compound  symmetry  theory  magnetic moment per atom [μB per atom]
tetragonal ClFRb  #139  r²SCAN  0.0
rock-salt NZr  #225  r²SCAN  0.0
3R-CaSi2  R-3m  r2SCAN+rVV10  0.0
ThCoSi  I41md  r²SCAN  0.2
cubic Ba-Pd-Hg compound Ba4PdHg3  #229  r2SCAN+rVV10  0.0
trigonal Ni2SbTe2  #164  r2SCAN+rVV10  0.0
CaGeP2S6  Pc  r²SCAN  0.0
orthorhombic magnesium chromium molybdenum oxide (MgCrMoO4)  #44  HSE06  0.0
orthorhombic sodium rhodium hydride (Na2RhH3)  #71  r2SCAN+rVV10  0.0
tetragonal Cl2OPd2  #141  r2SCAN+rVV10  0.0
trigonal Ir3SeTe5  #157  r2SCAN+rVV10  0.0
hexagonal zirconium copper silicide (ZrCuSi)  #194  PBE  0.0